DFT results

crystal, case, method, remark, Arrhenius activation energy of the forward reaction at 250 °C [eV], log10 of the forward rate constant in s⁻¹ at 250 °C, "log kb (base 10, backward reaction, s⁻¹) at 250 °C", "Arrhenius activation energy of the gaseous product's desorption step, 250 °C [eV]", log10(k_des/s⁻¹) of the gaseous product at 250 °C
amorphous Al2O3 with 7.2 OH per 100 Å² of surface, "reaction C4H12NOSi* + H* → C4H13NOSi at a full inhibitor layer of bis(dimethylamino)dimethylsilane (bound by SiMe2(NMe2)2 + H* → SiC4H12N* + C2H7N; 1.8 per nm²), 1.11 nm² surface unit cell", transition-state theory on ωB97M-V//r2SCAN+rVV10, r2SCAN+rVV10 missed its lab check on layers' densities and losses; one patch of a glass that a learned potential made; the slab has a lower form, 0.43, 8.8, 11.9, 1.30, 6.4